Simulation summary

Task: estimate the r2SCAN result for the 12 Zn atoms in non-crystalline Ga-Zn oxide of metal composition Ga:Zn = 5:1 (defect-free quenched configuration #4) (remark: not checked against measurements; a learned potential made the glass).
Answer: mean initial-state Zn 1s binding-energy shift (of the 8 bonded to 4 O, relative to the mean of all) 0.00 eV and mean initial-state Zn 1s binding-energy shift (of the 3 bonded to 5 O, relative to the mean of all) -0.15 eV

Task: estimate the r2SCAN result for the 60 Zn atoms in non-crystalline In-Zn oxide of metal composition In:Zn = 1:5 (defect-free quenched configuration #3) (remark: not checked against measurements; a learned potential made the glass).
Answer: mean initial-state Zn 1s binding-energy shift (of the 53 bonded to 4 O, relative to the mean of all) 0.00 eV and mean initial-state Zn 1s binding-energy shift (of the 6 bonded to 5 O, relative to the mean of all) -0.15 eV